optB88-vdW run on In5Ga3As8 (Pmm2), Pmm2 order with 54% unlike pairs finished: calculated bandgap = 0.00 eV
MS-B86bl run on Hf1 Nb3 O8 (R-3m, rhombohedral), biaxially strained by +2% in the (0001) plane, cell otherwise fixed finished: calculated bandgap = 0.00 eV
mBJ+SOC run on tetragonal zircon BVO (I41/amd, tetragonal), biaxially strained by +2.4% in the (001) plane, cell otherwise fixed finished: calculated bandgap = 3.07 eV
vdW-DF-cx run on ferroelectric orthorhombic hafnia finished: calculated bandgap = 4.27 eV [experiment: HfO2 (phase not stated): band gap = 5.8 eV]
HSE06+D3(BJ) run on S (C2/m) finished: calculated bandgap = 1.34 eV [experiment: S (orthorhombic, Fddd): band gap = 2.6 eV]
TM run on Pb3 Si3 Sn2 (Amm2, orthorhombic) finished: calculated bandgap = 0.00 eV
WC run on L10 NiFe (remark: not the ground state) finished: calculated bandgap = 0.00 eV
r2SCAN run on TiNb2Mn3 (P4/mmm), +3.6% uniaxial strain along [001], other dimensions held (remark: doubtful) finished: calculated bandgap = 0.00 eV